DFT results

We ran PBEsol on Zn substituting for Fe (9-fold site) in Fe3Al4 in I4/mmm (1 in 15) and found that its density of states within about 0.4 eV of the Fermi energy is 0.533 states/eV per atom, its spin polarisation in the vicinity of the Fermi level is 4.69 %, its total spin moment per cell is 14.86 Bohr magnetons and its maximum spin magnetic moment on a single atom is 1.920 Bohr magnetons.

We ran PBEsol on In2TaNbO8 in P2 and found that its mean atomic volume is 12.1 Å³ per atom.

We ran TM on NiPtAl in #62 (remark: doubtful: it includes the strain energy of another functional's geometry) and found that its E_form is -0.70 eV per atom.

We ran PBEsol+DMFT on Co7Cu in #166 and found that its maximum long-time d-shell magnetic moment in the paramagnetic phase is 0.826 Bohr magnetons and its max. instantaneous d moment is 1.624 Bohr magnetons.

When SrCuMnSe3 in #11 is calculated with r2SCAN, the density of states within about 0.4 eV of the Fermi energy is 0.451 states/eV per atom, the spin polarisation in the vicinity of the Fermi level is 75.53 % and the maximum spin magnetic moment on a single atom is 4.160 Bohr magnetons.

When the (110) surface of AgIn4 in #139 (thickness t = 7.0 Å) is calculated with WC, the specific surface energy is 0.55 J m-2.

When Sc3ZnN in #167 is calculated with BEEF-vdW (remark: doubtful: it includes the strain energy of another functional's geometry), the E_form is -0.96 eV per atom.

When the (110) surface of ZrRhAs in #216 (thickness t = 10.7 Å) is calculated with HLE17, the theoretical bandgap is 0.17 eV.